Simulation summary

[r2SCAN+rVV10] Cs₂LiLuCl₆ (Fm-3m, No. 225): volume = 27 Å³/atom
[r2SCAN+rVV10] Ba4Ag3 (I-43d): volume = 38 Å³/atom